bare (110)-oriented molybdenum surface, S atom (bonded to 2 O, and to Mo of the surface) of intact adsorbed SO2, coverage 0.89 × 10¹⁴ cm⁻² by r2SCAN ΔSCF on r2SCAN+rVV10 geometries (remark: not checked against measurements; at best metastable, as a reacted form is lower) -> work-function-corrected S 2p3/2 binding energy shift vs. S with 2 bonded O neighbours in SO2 vapour (Φ of the adsorbate-free surface added) -5.86 eV, initial-state S 2p3/2 binding energy shift (vs. S bound to 2 O in gaseous SO2, work function of the adsorbate-free surface added) -1.09 eV, final-state (FS) term of the S 2p3/2 CLS (ref. S bound to 2 O in SO2 gas, adsorbate-free surface WF added) -4.77 eV
Y2O3(111) (bixbyite, clean surface), S atom (in C2H5S; bonded to C, and to 3 Y of the surface) of reacted EtSH (split into C2H5S (on Y) and H (on O)), coverage 0.52 × 10¹⁴ cm⁻² by r2SCAN ΔSCF on r2SCAN+rVV10 geometries (remark: not checked against measurements; other products may be lower) -> S 2p3/2 binding energy shift vs. S bound to H and C in gaseous EtSH -2.87 eV, initial-state part of the S 2p3/2 shift (relative to S bonded to H and C in gaseous EtSH) -0.90 eV, final-state (screening) part of the S 2p3/2 shift (relative to S bonded to H and C in gaseous EtSH) -1.97 eV
bare monoclinic HfO2(-111), S atom (in F3S; bonded to 3 F, and to O of the surface) of reacted SF4 (split into F3S (on Hf and O) and F (on Hf)), coverage 0.76 per nm² by PBEsol ΔSCF on r2SCAN+rVV10 geometries (remark: not checked against measurements; other products may be lower; less sure, as electrons probably drifted into a level that the hole pulls down) -> S 2p3/2 chemical shift referenced to the sulfur atom bonded to 4 F in the free SF4 molecule -2.82 eV
pristine TiN(100), S atom (in SH; bonded to H, and to 2 Ti of the surface) of the adsorbed product of the step H2S → SH* + H* (H2S dissociates at a bond to H), coverage 0.86 × 10¹⁴ cm⁻² by r2SCAN ΔSCF on r2SCAN+rVV10 geometries (remark: not checked against measurements; the product may have lower forms) -> work-function-corrected S 2p3/2 binding energy shift vs. S with 2 bonded H neighbours in H2S vapour (Φ of the adsorbate-free surface added) -5.67 eV, initial-state S 2p3/2 binding energy shift (vs. S bound to 2 H in gaseous H2S, work function of the adsorbate-free surface added) -2.02 eV, final-state (FS) term of the S 2p3/2 CLS (ref. S bound to 2 H in H2S gas, adsorbate-free surface WF added) -3.65 eV
bare m-ZrO2(-111) surface, S atom (bonded to H and C, and to Zr of the surface; donating an H bond to O) of intact adsorbed BuSH, coverage 0.75 × 10¹⁴ cm⁻² by PBEsol ΔSCF on r2SCAN+rVV10 geometries (remark: not checked against measurements; at best metastable, as a reacted form is lower) -> core-level S 2p3/2 binding-energy shift (relative to S bonded to H and C in gaseous BuSH) -0.76 eV
hydroxylated α-cristobalite SiO2(101) (single silanols, 4.9 OH/nm²), S atom (in C2H7NSSb; bonded to H and Sb) of the adsorbed product of the step O-Sb(NMe2)2* + H2S → O-Sb(NMe2)(SH)* + HNMe2 (earlier: Sb(NMe2)3 binds at O-H and loses NMe2 as HNMe2), coverage 0.61 × 10¹⁴ cm⁻² by r2SCAN ΔSCF on r2SCAN+rVV10 geometries (remark: not checked against measurements; the product may have lower forms; less sure, as electrons probably drifted into a level that the hole pulls down) -> S 2p3/2 chemical shift referenced to the sulfur atom bonded to 2 H in the free H2S molecule -1.71 eV, S 2p3/2 core-level shift minus its initial-state part, relative to S bonded to 2 H in gas-phase H2S -1.97 eV